First-principles data

* gaseous Ga(SiH3), name: (silyl)gallium: PBE0-D3(BJ)//ωB97X-D3(BJ) (remark: not checked against measurements) vertical IP 7.63 eV, first adiabatic ionization energy 7.34 eV, vertical electron affinity (VEA) 0.60 eV, adiabatic EA 0.69 eV, vertical photodetachment energy of the anion 0.72 eV
* near-interfacial V_O in an amorphous HfO2/In3GaZn2O8 bilayer, both layers amorphous, d = 2.0 Å from interface 1 into a-HfO2, first shell 2 Hf / 1 Zn, EF = EV (a-In3GaZn2O8), μ ref. O2 molecule: r2SCAN (remark: one site in one model; a lower structure may be missing; not checked against measurements) formation energy, charge state +2 1.38 eV
* H atom transfer from adsorbed NH2 to the Si-terminated (112) surface of tetragonal MoSi2, leaving NH*: r2SCAN+rVV10//rev-vdW-DF2 (remark: the same calculation in rev-vdW-DF2 missed its lab check) Ea from the adsorbed reactant 1.74 eV
* the gas-phase silylation TiCl4 + Si2Cl6 → Ti(SiCl3)Cl3 + SiCl4: transition-state theory with Eckart tunneling on r2SCAN-D4//ωB97X-D3(BJ) (remark: not checked against measurements) log10(k∞/cm³ molecule⁻¹ s⁻¹) at 100 °C -47.3, log10(k∞/cm³ molecule⁻¹ s⁻¹) at 200 °C -40.5, log10(k∞/cm³ molecule⁻¹ s⁻¹) at 300 °C -36.1, log10(k∞/cm³ molecule⁻¹ s⁻¹) at 400 °C -32.9
* the reaction SiCH3* → CH3* + Si* on Ru/Si-terminated CsCl-type RuSi(110): rev-vdW-DF2 (remark: not checked against measurements) ΔrE for separately adsorbed species 0.99 eV
* low-density amorphous InGaZnO4 (5.53 g/cm³), In atom (neighbours O at 2.09, 2.15, 2.21 and 2.32 Å; nearest metal Ga at 3.00 Å; 2.01 Å from the defect) with the most spin in its sphere at an O vacancy (charge +1; the missing O was bonded to 2 In and 1 Ga; nearest metals In at 2.0 Å, In at 2.2 Å, Ga at 2.8 Å, Zn at 3.8 Å and Zn at 4.0 Å): r2SCAN (remark: a learned potential made the glass; this form is never the stable one in HSE06) integrated s spin density within the atom's PAW sphere 0.116 electrons, l = 1 projected spin population in the atom's PAW augmentation sphere 0.078 electrons, d-orbital spin population in the atom's PAW sphere 0.006 electrons
* polar o-Hf0.5Zr0.5O2 with 12.5% of the cations replaced by Sc and 3.12% of the O sites left vacant as compensation, (001) thin film under -2% epitaxial strain, equal biaxial, one Hf14Zr14Sc4O62 SQS supercell, single-domain, Cartesian 1 along the longest lattice vector of the polar cell, 3 along +P with fluorite as the zero of polarization: r2SCAN+rVV10 (remark: not checked against measurements; the polar phase is strongly distorted) piezoelectric constant e31 1.77 C/m², piezoelectric constant e32 -1.50 C/m², piezoelectric constant e15 0.50 C/m², piezoelectric constant e24 1.12 C/m²
* H at an interstitial site in amorphous In-Ga-Zn oxide (In:Ga:Zn = 3:1:1 at. ratio): HSE06 (relaxed in HSE06) (remark: a learned potential made the glass; not checked against measurements; the RPA puts such levels lower in energy) width (standard deviation) of the distribution of (+1/-1) transition levels over sites (charge -1 limited to the hydride form) 0.16 eV
* amorphous In-Ga-Zn oxide (In:Ga:Zn = 2:2:1), O atom (bonded to 2 In, 1 Ga and 1 Zn; 3.43 Å from the defect) at interstitial H (charge -1; as H on metal; nearest metals Ga at 1.7 Å, Zn at 1.7 Å, In at 3.0 Å, Ga at 3.0 Å and In at 3.2 Å): r2SCAN (remark: such values missed their lab check; a learned potential made the glass; usually not the lowest form at this charge; includes a lasting rearrangement of the glass) ¹⁷O quadrupole coupling C_Q (eQV_zz/h) 1.74 MHz, quadrupolar asymmetry parameter ηQ 0.33
* gas-phase dissociative electron attachment e⁻ + MoCp2(OH) → MoCp2⁻ + OH: r2SCAN-D4//ωB97X-D3(BJ) (remark: not checked against measurements) thermochemical threshold Eth(0 K) 2.68 eV
* BF3 adsorbed on hydroxylated α-cristobalite SiO2(101) with 4.9 single Si–OH groups per nm², adsorbed without dissociation, 0.61/nm²: HSE06-D3//r2SCAN+rVV10 (remark: the same calculation in r2SCAN+rVV10 missed its lab check) adsorption energy, defined as E(adsorbate/surface) − E(surface) − E(free adsorbate) -0.63 eV
* gaseous InMe2F, name: fluorodimethylindium: binary-encounter-Bethe (BEB) theory on Hartree-Fock orbitals with an ωB97M-V threshold (remark: not checked against measurements) peak total electron-impact ionisation cross-section 10.4 Å², electron energy at the ionization cross section maximum 86 eV
* NH3 adsorbed on the (111) face of iridium with an existing adlayer of 1.2 EtCp/nm², supercell area of 1.61 nm²: optB88-vdW//rev-vdW-DF2 (remark: the same calculation in rev-vdW-DF2 missed its lab check on clean surfaces; the clean surface's cell may differ in width) change in adsorption energy relative to the clean surface (positive = weaker binding) 0.26 eV
* anion dissociation (HfHF⁻ → HfF⁻ + H, gas phase): ωB97M-V//ωB97X-D3(BJ) (remark: not checked against measurements) D(0 K) 3.32 eV
* 6-atom zinc nucleus on the clean monoclinic HfO2(-111) surface, most stable structure located, not reacted with the substrate: PBEsol (remark: the same calculation in r2SCAN+rVV10 missed its lab check) energy gain per atom on clustering of isolated adatoms (positive if clustering is favorable) 0.38 eV, energy to remove one atom from the cluster as an isolated adatom 0.60 eV, energy per atom relative to the bulk metal 0.83 eV, Eb/n relative to isolated gas-phase atoms (positive = bound) 0.75 eV, energy required to break up into separate 4- and 2-atom clusters on the surface 0.90 eV, energy required to break up into separate 3- and 3-atom clusters on the surface 0.69 eV
* bare Cu(111) vs. methylated amorphous SiO2 standing in for SiOCH, σ(Si-CH3) = 2.8 nm⁻², σ(OH) = 1.4 nm⁻², initial uptake of (ethylcyclopentadienyl)(pyrrolyl)ruthenium after the inhibitor bis(dimethylamino)dimethylsilane (100 Pa; a full layer wherever it stays), P_prec = 10 Pa: transition-state theory on optB88-vdW//r2SCAN+rVV10 (no better than guessing on published processes) (remark: r2SCAN+rVV10 missed its lab check on sticking probabilities; first steps on ideal surfaces, not a film's selectivity; one patch of a glass that a learned potential made; the limits are for a further step that takes 1 s or no time; the slab may have a lower form; this approach missed its lab check on selectivity; uptake on Cu(111) may be too high; uptake on SiOCH is rough) lower limit of log_10[R_uptake(Cu(111))/R_uptake(SiOCH)] at 150 °C 5.6, lower limit of log_10[R_uptake(Cu(111))/R_uptake(SiOCH)] at 250 °C 2.9, lower limit of log_10[R_uptake(Cu(111))/R_uptake(SiOCH)] at 350 °C 2.0, upper bound of log_10(r_Cu(111)/r_SiOCH), r = uptake rate, at 150 °C 12.7, upper bound of log_10(r_Cu(111)/r_SiOCH), r = uptake rate, at 250 °C 6.8, upper bound of log_10(r_Cu(111)/r_SiOCH), r = uptake rate, at 350 °C 5.2